First-principles data

Crystal  Space group  Theory  Result
AgInW2O8  C2/c  r2SCAN  C44 56.4 GPa; C55 56.4 GPa; C66 29.1 GPa; C15 -1.6 GPa; C25 -14.4 GPa; C35 7.7 GPa
AgAu4  Immm  r2SCAN  wavelength at the reflectance minimum 410 nm; dip reflectivity R_dip 38 %
Ta9NbSeS3  P4mm  r²SCAN+rVV10  density of states at the Fermi level 0.48 per eV per atom
Cu3Mn2Ge  P63/mmc  r2SCAN  formation energy from the elements -0.12 eV atom⁻¹
InAgLi2Cl6  R3  r2SCAN  calculated smallest valence-to-conduction band separation at the same k-point 2.79 eV
NaU(SO4)2·H2O  P3221  r²SCAN+U  avg. Bader vol. (Na) 8.9 Å³; avg. Bader vol. (U) 18.4 Å³; avg. Bader vol. (H) 2.2 Å³; avg. Bader vol. (S) 3.5 Å³; avg. Bader vol. (O) 15.9 Å³
Mo4W2TaTi2  C2/m  r2SCAN  magnitude of e²qQ/h at the Ta site 229 MHz; highest Ta NQR frequency 47.6 MHz; zz component of the W electric-field-gradient tensor in its principal axis system 6.66 ×10²¹ V/m²; quadrupole asymmetry parameter for tungsten 0.33
TiSe5  Cmcm  r²SCAN+rVV10  C44 1.8 GPa; C55 50.4 GPa; C66 6.8 GPa